Calculated properties

With DFT-r2SCAN, we obtain for a (001)-oriented surface of monoclinic Sr3Au2Ge2 [C2/m] (14.5 Å thick layer) a surface energy per unit area of 0.82 J m⁻².
Calculations on the (101) surface of HfCuGe2 [P4/nmm] (3.5 Å film) with DFT-r2SCAN yield a N(E) within ~0.2 eV of EF of 0.511 states/eV per atom.
Calculations on a neutral Pt_i center in monoclinic Y2Pt6P [C2/m] (36-site supercell, all Δμ = 0 relative to the elemental phases) with DFT-r2SCAN yield a formation energy of 2.46 eV.
With DFT-r2SCAN, we obtain for a neutral Va_O center (next to 1 V) in monoclinic SrV2O5 [P2_1/m] (calculated in a cell of 32 atoms) a mean radial shift ⟨Δr⟩ of the defect's first neighbours (negative if inward) of 0.310 angstrom and a maximum displacement of a host atom from its unrelaxed position of 0.311 angstrom.